Simulation summary

Q: What does DFT-HSE06 give for CoPdAu2Ni3 (space group Imm2)?
A: The net magnetization is 0.74 μB/atom.

Q: What does DFT-HSE06 give for Sn substituting for Ga in TiIr2Ga (space group P4/mmm) (1 in 8) (remark: doubtful: it includes the strain energy of another functional's geometry)?
A: The ΔE_sub is 1.19 eV.

Task: estimate the MACE-MPA-0 (machine-learned potential) result for RuCr8 (space group I4/mmm, #139).
Answer: C44 102.7 GPa, Voigt-Reuss-Hill Poisson ratio ν_VRH 0.260, isotropic aggregate VP 6.662 km/s, polycrystalline shear wave velocity 3.796 km/s and Debye temperature from elastic constants 548.0 K

Task: estimate the DFT-PBEsol result for strontium trisulfide (space group P-42_1m, #113).
Answer: average electron effective mass 0.53 mₑ

Q: What does DFT (LDA) give for a freestanding sheet of ordered HfPtS1.5Se2.5 (space group Cm, #8) (N = 2 layers) (remark: doubtful)?
A: The ionization potential (IP) is 5.53 eV.

Task: estimate the DFT-r2SCAN result for ordered Cd0.75Hg0.25Te (space group P3m1, #156).
Answer: volume per atom 35.3 Å^3/atom

Task: estimate the DFT-r2SCAN result for the NiFe3Mn (110) surface (space group I4mm, #107) (9.8 Å thick).
Answer: γ_surf 2.04 J m⁻²

Task: estimate the SG4 result for a Sn dopant on an In site in InCu2Pd3 (space group C2/m, #12) (1 out of 6).
Answer: density of electronic states g(E) within roughly 0.4 eV on either side of the Fermi level 0.313 states/eV per atom

Task: estimate the DFT-PBEsol result for Mo5W4Ta (space group P4/mmm, #123).
Answer: volume per atom 15.7 Å^3/atom

Task: estimate the DFT (LDA) result for RuLiO3 (space group Pnma, #62) (remark: doubtful: it includes the strain energy of another functional's geometry).
Answer: formation energy from the elements -1.72 eV atom⁻¹

Task: estimate the DFT-HSE06 result for La8GeP3Te4 (space group R-3m, #166).
Answer: density of electronic states g(E) within roughly 0.4 eV on either side of the Fermi level 0.300 states/eV per atom

Q: What does DFT-HSE06 give for SnPb4S5 (space group I4/m, #87)?
A: The lattice constant a is 9.393 Å, the unit cell dimension c is 5.937 Å, the ρ_calc is 7.024 g/cc, the mean NN distance is 2.942 Å and the smallest interatomic separation is 2.923 Å.

Task: estimate the rVV10 result for a freestanding sheet of Pt3VS3Se5 (space group Cm, #8) (number of layers: 1).
Answer: net magnetization 0.08 μB/atom

Task: estimate the DFT-HSE06 result for Ta4CuGa (space group P4/mcc).
Answer: density of electronic states g(E) within roughly 0.4 eV on either side of the Fermi level 0.559 states/eV per atom

Q: What does DFT-HSE06 give for the (010) surface of LaO2 (space group C2/m) (4.1 Å film)?
A: The mean NN distance is 1.956 Å, the separation of the film's two opposite outermost atomic planes is 1.993 Å and the smallest interatomic separation is 1.460 Å.

Q: What does MS0 give for ordered Sc0.25In0.5Al0.25N (space group Amm2, #38)?
A: The calculated largest spacing between adjacent energy levels near the Fermi level is 1.491 eV and the calculated energy gap between occupied and unoccupied states is 1.491 eV.